{"formula": "AlBCO", "sg": "P3m1", "xc": "rev-vdW-DF2", "elastic constant C33 [GPa]": 55.60, "elastic constant C44 [GPa]": 16.14}